DFT results

ZnNa2SiS2Se2 in Fmm2, no. 42 by r2SCAN (remark: doubtful) => mh* (harmonic average over directions) 0.947 mₑ
MoGeO2 in R-3m, no. 166, -1% strain applied along the [11-20] axis by HSE06 (remark: doubtful) => density of states within about 0.2 eV of the Fermi energy 0.271 states/eV per atom